Compound	Symmetry	Functional	Result
rhombohedral Mg₂InTaO₆	R3	DFT-r2SCAN	density 6.50 g/cm³; cohesive energy 5.82 eV/atom
spinel CaY₂S₄	-	DFT-r2SCAN	net moment 0.0 μB/atom